At the r2SCAN+rVV10 level, a wurtzite Zn<sub>0.67</sub>Mg<sub>0.33</sub>O(0001) capacitor with B-terminated TiB<sub>2</sub>(0001) electrodes under short-circuit boundary conditions (t = 8 cation layers, ordered zigzag chains of minority cations, TiB<sub>2</sub> (AlB<sub>2</sub> type) strained to film, monodomain, abrupt interfaces) (remark: not checked against measurements) shows a lowest eigenvalue of the in-plane strain tensor of the electrode matched to the film (tension positive) of -7.3 % and a higher principal misfit strain in the electrode fitted to the film (+ tensile, − compressive) of -7.2 %.

At the r2SCAN+rVV10 level, a shorted capacitor of monoclinic (P21/c) HfO2 (001) between RuAl(110) electrodes (8 cation planes thick, clamped to the polar phase's lattice, twofold axis a along the polar phase's long axis, CsCl-type RuAl strained to fit the film, abrupt single-domain model) (remark: not checked against measurements) shows a lowest eigenvalue of the in-plane strain tensor of the electrode matched to the film (tension positive) of 1.1 % and a higher principal misfit strain in the electrode fitted to the film (+ tensile, − compressive) of 3.0 %.

According to r2SCAN+rVV10, a polar tetragonal (P4mm) BaTiO<sub>3</sub>(001) slab between the (001) faces of two short-circuited platinum electrodes (single-domain BaO-terminated slab at -3% biaxial misfit strain, 17 cation layers thick, fcc Pt constrained to the slab's in-plane lattice, abrupt contacts) (remark: not checked against measurements) has a lowest eigenvalue of the in-plane strain tensor of the electrode matched to the film (tension positive) of -2.3 % and a higher principal misfit strain in the electrode fitted to the film (+ tensile, − compressive) of -2.3 %.

At the r2SCAN+rVV10 level, the TaN/Al<sub>0.86</sub>B<sub>0.14</sub>N/TaN stack in short circuit ((0001)-oriented wurtzite film, Ta-terminated (111) electrodes) (8 cation layers thick, ordered alloy with zigzag minority-cation chains, rock-salt TaN strained to match the film, single domain) (remark: not checked against measurements) shows a lowest eigenvalue of the in-plane strain tensor of the electrode matched to the film (tension positive) of -2.4 % and a higher principal misfit strain in the electrode fitted to the film (+ tensile, − compressive) of -2.1 %.